Simulation summary

According to DD-PBE0 on HSE06 geometries, a Ge–Hf defect pair (Ge_Y–Hf_Y) in C-type yttrium oxide (charge -1, spin 1/2, on the Y site with 6 O at a mean 2.28 Å and the Y site with 6 O at a mean 2.28 Å, about C1 symmetry, nucleus: O with 1 Hf at 2.05 Å and 2 Y at 2.26 to 2.27 Å, 3.18 Å from the atom with the most spin) (remark: the sign means little, as η is near 1) has a ¹⁷O quadrupole coupling constant of 0.97 MHz. According to HISS, a Se vacancy with added F near the interface of h-BN on monolayer WSe2 (d = 1.6 Å from interface 1 into ML WSe2) (remark: one site in one model; one charge is only metastable; includes a wider rearrangement of the stack; the same calculation in HSE06 missed its lab check) has a -1/-2 transition energy above the valence-band top of single-layer WSe2 of 2.00 eV. According to r²SCAN, an In atom (bonded to 6 O at 2.09 to 2.62 Å) in amorphous In-Ga-O with In:Ga = 1:2 (defect-free quenched configuration #3) (remark: such values missed their lab check, which had only other elements; a learned potential made the glass) has a ¹¹⁵In nuclear quadrupole coupling constant (C_Q) of 272 MHz and a η (EFG) of 0.70. According to HSE06 on r2SCAN geometries, a Ga atom (neighbours O at 1.81, 1.82, 1.89 and 1.94 Å; nearest metal Zn at 2.86 Å; 3.39 Å from the defect) at an O vacancy holding one H (charge 0; as H on metal; the missing O was bonded to 2 Ga and 1 Zn; nearest metals Zn at 1.6 Å, Ga at 2.0 Å, Ga at 2.6 Å, Ga at 3.2 Å and Zn at 3.2 Å) in amorphous Ga-Zn-O with Ga:Zn = 1:2 (remark: not checked against measurements; a learned potential made the glass; it may ionize in a larger cell; this method's Ga and In couplings were 30 to 70% too small in two measured radicals; the isotropic part lacks core polarization; this form is never the stable one in HSE06) has an a_iso for ⁶⁹Ga of 62.9 MHz, a smallest-magnitude principal value of the ⁶⁹Ga hyperfine tensor of 59.9 MHz, an intermediate-magnitude principal component of the gallium-69 hyperfine interaction of 60.3 MHz and a largest-magnitude principal value of the ⁶⁹Ga hyperfine tensor of 68.4 MHz. At the RPBE ΔSCF on r2SCAN+rVV10 geometries level, a surface Co atom (bonded to 7 Si, and to I of the adsorbate; 0.5 Å below the adsorbate-free surface's top heavy atom; one of 3 alike) beside reacted SiI4 (split into I2Si (on Co and Si) and 2 × I (on Co and Si)) on clean CoSi2(111) surface with Si–Co–Si trilayer termination (0.91 nm⁻² coverage) (remark: its lab check passed, but had no case like this; its calibration, in a metal, may not carry over; other products may be lower) shows a Co 2p3/2 binding energy (referenced to the Fermi level, calibrated to one measured line) of 778.47 eV. At the DD-PBE0 on HSE06 geometries level, Ca on Hf's site next to Nb on Hf's site in monoclinic HfO2 (P21/c) (charge -2, spin 1/2, about C1 symmetry, nucleus: O with 1 Nb at 2.03 Å and 2 Hf at 2.06 to 2.11 Å, 2.03 Å from the atom with the most spin) shows a ¹⁷O isotropic hyperfine coupling constant of 3.07 MHz, an axial component of the ¹⁷O hyperfine tensor, (A∥ − A_iso)/2 of -3.77 MHz and a spin density integrated over the atom's Voronoi cell of 0.035 electrons. At the rev-vdW-DF2//r2SCAN+rVV10 level, the reaction F(g) → F(surface) on rearranged form of bare C54-TiSi2(001), after adsorbing 0.6 F per nm² (1.57 nm² cell) (remark: not checked against measurements; a rebuilt layer, which a real surface needn't reach) shows an integral reaction energy at this coverage, averaged from zero coverage of -5.58 eV. According to HSE06 on r2SCAN+rVV10 geometries, polar Pca2₁ ZrO2 with anion-site N at 3.12% and charge-compensating O vacancies at 1.56% of the O sites ((111)-oriented film under 0% in-plane biaxial strain, Zr32O61N2 cell, homogeneous polarization reversal in which the polar layers become spacers and the spacers become polar) (remark: not checked against measurements) has a ferroelectric switching energy barrier of 49.3 meV per formula unit.